First-principles data

We ran r²SCAN+rVV10//rev-vdW-DF2 on CH2CH* dissociation into CH2* and CH* on Rh(211) (remark: not checked against measurements; the slab's lower magnetic state isn't used) and found that its reaction energy relative to isolated adsorbed species, without coadsorbate interactions is -0.36 eV.
When the reaction N-H* + MoCl5 → N-MoCl4* + HCl on amorphous Si2N2O surface model with NH2, OH and NH groups at respective areal densities of 1.7, 3.4 and 3.4 nm⁻² (simulation cell cross-section 1.18 nm²) is calculated with HSE06-D3(BJ)//r²SCAN+rVV10 (remark: not checked against measurements; its edge-sharing tetrahedra may be unusually reactive; one patch of a glass that a learned potential made; the adsorbed by-product has given its proton to another atom; the slab has a lower form), the E(adsorbed products) − E(separated reactants) is -1.57 eV and the reaction energy for desorption of the gaseous product is 0.98 eV.